## hafnium tetraiodide (P2/c), Zr incorporated on the Hf sublattice, with 8.33% zirconium
HSE06+D3 results
lattice parameter along the a axis: 7.405 Å
lattice constant b: 8.677 Å
c-axis length: 7.100 Å
mean dopant-site bond length (CN = 6): 2.870 Å
lattice volume change on a per-atom basis: 0.073 %

## HgZn2S2Te (P3m1), Se incorporated on the Te sublattice (next to 4 Zn), 1 of 8 replaced
DFT (r2SCAN) results
lattice parameter along the a axis: 4.061 Å
c-axis length: 20.33 Å
mean dopant-site bond length (CN = 4): 2.460 Å
lattice volume change on a per-atom basis: -1.070 %

## Sr3AuIn3Ge2 (P-62m)
DFT (r2SCAN) results
lattice parameter along the a axis: 7.613 Å
c-axis length: 4.676 Å
crystallographic density D_x: 6.719 g cm⁻³
average nearest-neighbor distance: 3.024 Å
closest atom–atom distance: 2.938 Å

## MoP (P3m1), Gd substituting for Mo, 1 in 18
DFT (PBEsol) results
lattice parameter along the a axis: 3.234 Å
c-axis length: 3.195 Å
mean dopant-site bond length (CN = 6): 2.573 Å
lattice volume change on a per-atom basis: 2.409 %

## B2 TiRu (Pm-3m), Mo incorporated on the Ti sublattice, 1 of 16 replaced
DFT (r2SCAN) results
lattice parameter along the a axis: 3.067 Å
mean dopant-site bond length (CN = 8): 2.657 Å
lattice volume change on a per-atom basis: 0.008 %

## Ti4BN2 (Cmcm), C incorporated on the N sublattice, 1 of 12 replaced
DFT (r2SCAN) results
lattice parameter along the a axis: 3.047 Å
lattice constant b: 9.906 Å
c-axis length: 10.23 Å
mean dopant-site bond length (CN = 6): 2.102 Å
lattice volume change on a per-atom basis: 0.456 %

## TaPdTe2 (P21/c)
r²SCAN+D3(BJ) results
lattice parameter along the a axis: 8.354 Å
lattice constant b: 6.341 Å
c-axis length: 8.333 Å
crystallographic density D_x: 9.293 g cm⁻³
average nearest-neighbor distance: 2.688 Å
lattice angle β of the conventional cell: 118.5 degrees

## L21 Co2MnGa, Ti incorporated on the Co sublattice, 1 of 16 replaced
DFT (r2SCAN) results
lattice parameter along the a axis: 5.725 Å
mean dopant-site bond length (CN = 8): 2.579 Å
lattice volume change on a per-atom basis: 2.522 %